crystal; system; theory; remark; thermochemical threshold energy at 0 K [eV]
electron-impact fragmentation of CH2CN gas into the anion CH2C⁻ and the atomic cation N⁺; parent molecule: cyanomethyl radical; B2GP-PLYP-D3(BJ)//ωB97X-D3(BJ); not checked against measurements; 20.46
gas-phase dissociative ionization e⁻ + SiCl2(SMe) → SiCl(SMe)⁺ + Cl + 2 e⁻; -; CCSD(T)//ωB97X-D3(BJ); not checked against measurements; 11.56